* hydroxyl-terminated bixbyite In2O3(111) with 3.4 bridging OH groups per square nanometer, N atom (in C8H24N4Ta; bonded to 2 C and Ta, and to In of the surface) of the adsorbed product of the step O-H* + Ta(NMe2)5 → O-Ta(NMe2)4* + HNMe2, coverage = 0.56/nm2: HSE06 ΔSCF on r2SCAN+rVV10 geometries (remark: not checked against measurements; the product may have lower forms) N 1s core-level shift vs. N bonded to 2 C and Ta in gas-phase Ta(NMe2)5, averaged over 5 such atoms -0.60 eV